Computed values

r2SCAN predicts that a Zn atom (neighbours O at 1.92, 1.97 and 1.98 Å; H at 1.66 Å; nearest metal Zn at 2.52 Å; 1.66 Å from the defect) at interstitial H (charge -1; as H on metal; nearest metals Zn at 1.7 Å, Zn at 1.7 Å, Ga at 2.9 Å, Zn at 3.2 Å and Zn at 3.2 Å) in amorphous oxide of Ga and Zn in the atomic ratio 1:5 (remark: such values missed their lab check; a learned potential made the glass; usually not the lowest form at this charge) has a C_Q (e²qQ/h) of ⁶⁷Zn of -15.0 MHz and an EFG asymmetry parameter η of 0.79.